When Al (aluminium) (Fm-3m) (under uniaxial tension along [100], all other stress components relaxed) is calculated with r2SCAN (remark: past the first instability in r2SCAN), the interatomic distance for the most elongated Al–Al neighbor pair under 20% tensile strain is 3.070 Å, the interatomic distance for the most elongated Al–Al neighbor pair under 22.5% tensile strain is 3.107 Å, the interatomic distance for the most elongated Al–Al neighbor pair under 25% tensile strain is 3.144 Å, the interatomic distance for the most elongated Al–Al neighbor pair under 27.5% tensile strain is 3.182 Å, the interatomic distance for the most elongated Al–Al neighbor pair under 30% tensile strain is 3.221 Å and the interatomic distance for the most elongated Al–Al neighbor pair under 32.5% tensile strain is 3.259 Å.